First-principles data

compound & space group & system & functional & remark & net magnetic moment μ [μ_B/atom] & measured \\
\hline
Mn-Ga-Al compound MnGaAl$_{2}$ & I4/mmm, tetragonal & - & LDA & - & 0.5 & - \\
Mn-Ni compound MnNi$_{5}$ & P2/m, monoclinic & - & r²SCAN & - & 1.2 & - \\
Co10SiGe & C2/m & - & AM05 & - & 1.1 & - \\
Co-Mo compound CoMo$_{3}$ & Immm, orthorhombic & - & LDA & - & 0.3 & - \\
Fe-Co compound FeCo$_{3}$ & R$\bar{3}$m, rhombohedral & - & HISS & - & 2.3 & - \\
Li2TiCrS4 & P2/m & - & HSE06 & - & 0.5 & - \\
VSe2 & R3m & - & LDA & - & 0.1 & - \\
barium erbium oxide (Ba$_{2}$Er$_{2}$O$_{5}$) & C2/m, monoclinic & - & HSE06 & - & 0.7 & - \\
CrPd3 & Pm-3m & on the lattice of CrRh3 & rVV10+SOC & - & 0.6 & - \\
Co-In-Cu compound CoIn$_{2}$Cu & P4/mmm, tetragonal & - & LDA & not the ground state & 0.1 & - \\
chromium sulfide (CrS) & P6$_{3}$/mmc, hexagonal & using the CrSe cell parameters & r²SCAN & - & 2.0 & - \\
NaScMnCl6 & P312 & - & PBEsol & - & 0.6 & - \\
Ru2TiCN2 & I4/mmm & on the lattice of Hf2TiCN2 & r²SCAN & - & 0.5 & - \\
1T-MnSe$_{2}$ & - & (0001)-plane biaxial strain: +0.75% & r²SCAN & - & 1.0 & MnSe2 (P-3m1): saturation moment per atom 1.3 μB (monolayer, film, approximate, MBE-grown on GaSe-seeded GaAs) \\
tungsten vanadium carbide (WV$_{2}$C$_{3}$) & Amm2, orthorhombic & - & r2SCAN+rVV10 & - & 0.2 & - \\
Fe-Pd-Au compound Fe$_{2}$Pd$_{3}$Au & P4/mmm, tetragonal & - & r2SCAN+rVV10 & - & 1.2 & - \\
Mn-Ga-Bi compound Mn$_{2}$GaBi$_{3}$ & P$\bar{4}$m2, tetragonal & - & AM05 & - & 1.2 & - \\
Mn-Co-Al-In compound MnCo$_{4}$Al$_{2}$In & Pmmm, orthorhombic & - & AM05 & - & 0.6 & - \\
VS2 & R-3m & +1.6% biaxial strain in the (0001) plane & r2SCAN+D3(BJ) & - & 0.3 & - \\
Mn$_{2}$GeSe$_{4}$ & I$\bar{4}$2m, tetragonal & - & TASK & - & 0.0 & - \\
Cu2SnSiO6 & Pmm2 & - & SCAN & not the ground state & 0.2 & - \\
VNiC & P-62m & - & r²SCAN & - & 0.2 & - \\
sodium manganese tin bromide (Na$_{2}$MnSnBr$_{6}$) & R3, rhombohedral & - & rSCAN & - & 0.5 & - \\
CaPdCoP2 & F222 & - & HSE06 & - & 0.4 & - \\
rubidium iron fluoride (RbFeF$_{6}$) & R$\bar{3}$m, rhombohedral & - & PBEsol & - & 0.4 & - \\
Fe-Co-Ga compound Fe$_{4}$CoGa & P4/mmm, tetragonal & - & r²SCAN & - & 2.0 & - \\
Ni-Co compound NiCo$_{3}$ & Pmmm, orthorhombic & - & r²SCAN & - & 1.6 & - \\
inverse Heusler Mn$_{2}$RuSn & - & (111)-plane biaxial strain: -0.5% & LDA & - & 1.7 & - \\
iron silicide (FeSi) & P6/mmm, hexagonal & using the FeGe cell parameters & HSE06 & - & 1.3 & unstrained FeSi (phase not stated): saturation moment per atom 0.1 μB (5 K, disordered alloy, per Fe atom, magnetisation measurements) \\
francium molybdenum copper iodide (Fr$_{2}$MoCuI$_{6}$) & Fm$\bar{3}$m, cubic & at 1.5 GPa & WC & not the ground state & 0.3 & - \\
Mn-Ni-Pt compound Mn$_{2}$NiPt$_{9}$ & P$\bar{3}$m1, trigonal & (0001)-plane biaxial strain: +0.8% & r²SCAN & - & 0.9 & - \\
Co-Pt compound CoPt & P4/nmm, tetragonal & - & LDA+SOC & - & 1.0 & CoPt (CuAu type, P4/mmm): saturation moment per atom 1 μB (0 K, ordered state) \\